First-principles data

hexagonal NiFeP (space group P$\bar{6}$2m, No. 189) by r²SCAN -> density 7.16 g/cm3, E$_{hull}$ (compound itself excluded from the hull) 12 meV/atom, cohesive energy of the solid 4.66 eV per atom, Fermi-level density of states 0.42 per eV per atom
H-phase AlTi$_2$C by r²SCAN -> density 4.04 g/cm3, E$_{hull}$ (compound itself excluded from the hull) -13 meV/atom, cohesive energy of the solid 5.94 eV per atom, Fermi-level density of states 0.31 per eV per atom [experiment: density 4.1 g/cm³ (211 MAX phase)]
monoclinic SrLiB$_3$S$_6$ (space group Cc, No. 9) by r2SCAN+rVV10 -> density 2.36 g/cm3, E$_{hull}$ (compound itself excluded from the hull) 8 meV/atom, cohesive energy of the solid 4.74 eV per atom
orthorhombic HgSm$_4$S$_2$ (space group Cmcm, No. 63) by r2SCAN+rVV10 -> density 7.82 g/cm3, E$_{hull}$ (compound itself excluded from the hull) 8 meV/atom, Fermi-level density of states 0.59 per eV per atom
Er4RhTe3 (space group P2/c) by r2SCAN+rVV10 -> density 8.70 g/cm3, E$_{hull}$ (compound itself excluded from the hull) 25 meV/atom, Fermi-level density of states 0.51 per eV per atom
hexagonal GaErO$_3$ by HSE -> density 7.89 g/cm3, E$_{hull}$ (compound itself excluded from the hull) 22 meV/atom
orthorhombic RhLaGe (space group Pnma, No. 62) by r²SCAN -> density 8.41 g/cm3, cohesive energy of the solid 5.36 eV per atom, Fermi-level density of states 0.518 per eV per atom
cubic PtBaGe (space group P2$_1$3, No. 198) by r²SCAN -> density 8.59 g/cm3, E$_{hull}$ (compound itself excluded from the hull) -177 meV/atom, cohesive energy of the solid 4.88 eV per atom, Fermi-level density of states 0.20 per eV per atom